Simulation summary

We ran SevenNet-0 (machine-learned potential) on AlCo₄Pt₄ in I4/mmm and found that its polycrystalline shear modulus in the Voigt-Reuss-Hill approximation is 52.77 GPa, its E_VRH is 145.7 GPa, its C11 is 286.5 GPa, its C12 is 152.5 GPa, its C13 is 166.5 GPa and its C33 is 282.6 GPa.
We ran PBEsol+DMFT on CoFeTa₁₀ in I4/mmm and found that its maximum dynamically screened moment of a d shell in the paramagnetic state is 0.375 Bohr magnetons, its maximum instantaneous local moment of a d shell is 1.825 Bohr magnetons and its QP mass enhancement is 1.118.
We ran GGA-PBEsol on Co₂Pt₅Zr in I4/mmm and found that its lowest optical-branch frequency at the BZ center (negative for an imaginary mode) is 80.80 cm-1.
When ordered In₀.₇₅Al₀.₂₅As in Pm (P1 ordering, 42% unlike pairs) is calculated with LDA, the cell volume per atom is 26.4 Å3/atom.
We ran MACE-MPA-0 (machine-learned potential) on Au₃AgPd₄V₄ in C2 ((001) plane strained biaxially by -1%) and found that its cell volume per atom is 15.3 Å3/atom.
When ZnCd₃Se₃Te in Pm is calculated with Stillinger-Weber (force field), the cell volume per atom is 27.9 Å3/atom.
When RuNbN in P4/nmm is calculated with GGA-PBEsol, the density of states within about 0.2 eV of the Fermi energy is 0.709 states/eV per atom, the polycrystalline shear modulus in the Voigt-Reuss-Hill approximation is 154.7 GPa, the E_VRH is 397.6 GPa, the C11 is 508.0 GPa, the C12 is 281.8 GPa and the C13 is 191.3 GPa.
When Ta2MoO8 in Cmm2 (+0.8% biaxial strain in the (100) plane) is calculated with r²SCAN, the lattice parameter a is 3.774 Å, the unit-cell parameter b is 20.81 Å, the unit cell dimension c is 3.927 Å, the density is 6.308 g/cc, the average distance from each atom to its closest neighbor is 1.873 Å and the shortest bond length from O to its first coordination sphere is 1.715 Å.
We ran GAM on Nb₂PtS₆ in C2/m and found that its density of states within about 0.2 eV of the Fermi energy is 0.146 states/eV per atom.
When PdPt₇ in Fm3̄m (at 6 GPa) is calculated with HSE06, the calculated VBM–CBM gap is 0.00 eV.
We ran HSE06 on ZrAl₂SrO₆ in R32 and found that its calculated VBM–CBM gap is 5.13 eV.
When HgInAs in C2/m (+2.4% uniaxial strain along [001]) is calculated with GGA-PBEsol, the density of states within about 0.2 eV of the Fermi energy is 0.341 states/eV per atom and the uniaxial stress (tension positive) is 1.161 GPa.